Simulation summary

wurtzite gallium(III) nitride, point defect N_Ga, charge +1, C3v symmetry, local vibrational mode: the 5th highest of 5, 2-fold degenerate, in a phonon gap | r2SCAN (remark: its lab check passed, but had no case like this) | isotope shift of the harmonic wavenumber (¹⁵N in place of ¹⁴N at the defect's N): -2.1 cm-1